Calculated properties

Cu$_{2}$SnSiO$_{6}$ (space group Pmm2, orthorhombic), +0.75% shear strain between [100] and [010]
functional: SCAN
remark: not the ground state
largest spin moment on one atom: 0.706 μB

Hf$_{4}$CN$_{3}$ (space group Pmmm, orthorhombic)
functional: r2SCAN-L
density of states within about 0.2 eV of the Fermi level: 0.291 states/eV per atom

stannite Cu$_{2}$HgSiTe$_{4}$ (space group I-42m, tetragonal), +1% biaxial strain in the (110) plane
functional: HSE06 hybrid DFT
calculated smallest direct gap: 0.796 eV
energy relative to the unstrained cell: 1.663 meV/atom
mean in-plane stress, positive in tension: 0.946 GPa

ordered Ga$_{0.25}$Al$_{0.75}$As (space group P3m1, trigonal)
functional: r2SCAN meta-GGA
calculated band gap: 1.58 eV
experiment: Ga0.25Al0.75As (alloy, F-43m): band gap = 2.0 eV (300 K, indirect, Schottky barrier photoresponse)

SrLaAg$_{2}$Pb$_{2}$ (space group P-3m1, trigonal)
functional: PET-MAD-S 1.6 (machine-learned potential)
bulk modulus: 47 GPa

CrRh$_{2}$ (space group P6$_{3}$/mmc, hexagonal)
functional: SevenNet-l3i5 (machine-learned potential)
remark: without LO-TO splitting
highest zone-center phonon frequency: 360 cm⁻¹

chalcopyrite MgGeP$_{2}$, +0.8% uniaxial strain along [001]
functional: r2SCAN meta-GGA
lattice constant a: 5.749 Å
lattice constant c: 10.70 Å
density: 2.984 g/cm³
mean distance to the nearest neighbour: 2.386 Å
shortest distance from Mg to its first shell of neighbours: 2.540 Å
longest distance from Mg to its first shell of neighbours: 2.540 Å
experiment: unstrained MgGeP2 (sphalerite, F-43m): density = 2.92 g/cm³ (298 K, X-ray)

L1₁-ordered PtCu
functional: HSE06 hybrid DFT
formation energy: -0.25 eV per atom